With PET-OMat-S (machine-learned potential), we obtain for La₄NiAl₃ in Pmm2 a formation energy from the elements of -0.3 eV atom⁻¹. Calculations on NaAlPb₂O₆ in R3 with r²SCAN yield a formation energy from the elements of -1.7 eV atom⁻¹. Calculations on Ca₄MgTe₃S₂ in Imm2 with DFT-LDA yield a formation energy from the elements of -1.7 eV atom⁻¹. Calculations on KNa₂P in Fm-3m with r²SCAN yield a formation energy from the elements of -0.4 eV atom⁻¹.